DFT results

compound; space group; case; theory; computed VBM–CBM gap [eV]; measured
Zn2SeS; P63mc; -; WC; 1.41; -
Mo2Re; Fmmm, orthorhombic; (001) in-plane biaxial strain of -2%; LDA (VWN); 0.00; unstrained Mo2Re (phase not stated): band gap = 0 eV (a metal, no gap)
YLuAl2O6; P-3m1, trigonal; (0001) in-plane biaxial strain of +0.8%; HSE06@PBE; 5.28; -
CaBe2As2; P-3m1, trigonal; uniaxially strained by -1% along [0001]; GW (G0W0 from PBEsol); 1.36; -